Ga2NP (P3m1) by revPBE -> average DOS within approximately ±0.4 eV of the Fermi level 0.071 states/eV per atom
MoWAl2N4 (P3m1), 2 + 2 superlattice by PBEsol -> formation energy -0.7 eV per atom
PdIrCo2Si4 (Pm), 2 + 2 superlattice by PET-OMat-S (machine-learned potential) -> average volume per atom 13 Å³/atom
Zr4C2SeS (P-3m1), 2 + 2 superlattice by MACE-MPA-0 (machine-learned potential) -> G_Hill 98.72 GPa, Young's modulus E in the Hill approximation 245.8 GPa, Hill-averaged Poisson ratio 0.245, longitudinal wave speed c_L in a polycrystal 6.724 km s⁻¹, transverse elastic wave velocity in the polycrystal 3.909 km s⁻¹, Debye temperature from elastic constants 511.8 K